Calculated properties

DFT-LDA gives Zn3S2Se [P3m1] (biaxial ε∥ = +1.2%, (11-20) plane) a conduction-band effective mass of 0.12 m_0.
vdW-DF2 gives the gallium aluminum tin oxide Ga2Al2SnO8 [C2/m] (biaxial ε∥ = +2%, (001) plane) a conduction-band effective mass of 0.31 m_0.
GGA-PBE predicts that CdZnTe2 [P3m1] has a conduction-band effective mass of 0.07 m_0.
PBE+D3(BJ) predicts that the barium oxide BaO [P4/nmm] has a conduction-band effective mass of 0.42 m_0. Experimentally, BaO (phase not stated) has an electron mass of 0.59 m_e (600 K, Hall mobility).